## tetragonal HfN5Zr4 [I4/m, #87]
DFT (r2SCAN) results
volumetric mass density: 8.51 g cm⁻³
signed distance to the hull of all other phases (positive above): 30 meV atom⁻¹
cohesive energy Ec: 7.24 eV per atom
density of states at the Fermi level: 0.32 per eV per atom